Calculated properties

r2SCAN predicts that SrIn2Ge2O8 (space group P-3, trigonal) has a ΔEf of -2.0 eV/atom. MS-PBEl gives Bi replacing Zr (8-fold site) in Mn5Si3-type Zr5Si3 (space group P63/mcm, hexagonal) (1 in 20) an average DOS within approximately ±0.4 eV of the Fermi level of 0.547 states/eV per atom. r2SCAN gives PdAl3 (space group Pnma, orthorhombic) an a of 6.708 Å, a b-axis length of 7.718 Å and a lattice parameter c of 5.015 Å. MS-PBEl gives Al replacing In in InTe (indium monotelluride) (space group Fm-3m, cubic) (1 in 16) (remark: doubtful: it includes the strain energy of another functional's geometry) an energy of substitution of 0.1 eV. HSE06 gives the (110) surface of Hf3Zr2N4 (space group C2/m) (6.0 Å film) (remark: doubtful: it includes the strain energy of another functional's geometry) a specific surface energy of 2.6 J/m^2. MACE-MPA-0 (machine-learned potential) predicts that a neutral Pb-site vacancy (site 1 of 7) in Pb7SSe2Te4 (space group P1, triclinic) (28-atom cell, from the pure elements) has a defect formation enthalpy ΔHf of 1.3 eV. PBEsol predicts that Ru replacing Pt in fluorite-type PtSn2 (1 in 8) (remark: doubtful) has an average DOS within approximately ±0.4 eV of the Fermi level of 0.320 states/eV per atom. WC predicts that a (010)-oriented surface of CdHgS2 (space group Pmc21, orthorhombic) (21.5 Å film) has an electron affinity χ of 5.2 eV. r2SCANh predicts that Cu2MoTe4 (space group P-42m) has a calculated VBM–CBM gap of 0.8 eV. r2SCAN gives the (110) surface of TaMn4Al3 (space group P4/mmm) (4.2 Å film) a specific surface energy of 1.7 J/m^2. HSE06 predicts that La2Pt8NiPd (space group P-6m2, hexagonal) has a calculated VBM–CBM gap of 0.0 eV. PBEsol gives neutral antisite Ag on the Al sublattice (site 3 of 6) in NiAgCu2Al6 (space group Cm, monoclinic) (30-atom cell, from the pure elements) a defect formation enthalpy ΔHf of 0.1 eV. HSE06 gives a (001)-oriented surface of Au5Cu4 (space group I4/mmm, tetragonal) (3.6 Å film) (remark: doubtful) an E_vac − EF of 4.7 eV. r2SCAN gives a neutral N-site vacancy in Y4SnN2S (space group P-6m2, hexagonal) (32-atom cell) an average DOS within approximately ±0.4 eV of the Fermi level of 0.382 states/eV per atom. SevenNet-0+D3(BJ) (machine-learned potential) predicts that Se substituting for O (next to 1 Ge and 1 Si) in GeSiN2O (space group Pc) (1 in 8) has an energy of substitution of 4.6 eV. PBEsol predicts that PtNi3Zn4 (space group Pmmm) has an average DOS within approximately ±0.4 eV of the Fermi level of 0.349 states/eV per atom. LDA predicts that AgAl6 (space group I4/mmm, tetragonal) has an average DOS within approximately ±0.4 eV of the Fermi level of 0.318 states/eV per atom. PBEsol+DMFT gives O replacing F in Rb2NbF6 (space group P-3m1, trigonal) (16.7% O) a largest paramagnetic-state d-shell local moment at long times of 0.000 Bohr magnetons and a largest instantaneous d-shell moment m_inst of 1.268 Bohr magnetons. LDA predicts that a 2D sheet of ZrSn3Se8 (space group P2/m, monoclinic) (1 layer) (remark: doubtful: it includes the strain energy of another functional's geometry) has a ΔEf of -0.5 eV/atom. WC gives a neutral Au self-interstitial in La4Pt3Au (space group Pmm2, orthorhombic) (32-atom cell, from the pure elements) (remark: doubtful: it includes the strain energy of another functional's geometry) a defect formation enthalpy ΔHf of 0.7 eV. vdW-DF-cx predicts that a neutral Se-site vacancy (next to 2 Ti and 1 W) in W2TiMoSe8 (space group Pmm2, orthorhombic) (24-atom cell) (remark: doubtful: the average over energy may be far from the value at the Fermi level itself, and can even change the other way) has an average DOS within approximately ±0.4 eV of the Fermi level of 0.174 states/eV per atom. HSE06+D3 gives a 2D sheet of Ta2Cr2O11 (space group R-3m, rhombohedral) (1 layer) an electron affinity χ of 6.2 eV. r2SCAN gives a (100)-oriented surface of BaAu2 (space group I41/amd, tetragonal) (8.9 Å film) an E_vac − EF of 3.0 eV. PET-OMat-S+D3(BJ) (machine-learned potential) gives a neutral S vacancy (site 2 of 4) in TiPt3S8 (space group P-3m1) (48-atom cell, from the pure elements) a defect formation enthalpy ΔHf of 2.3 eV.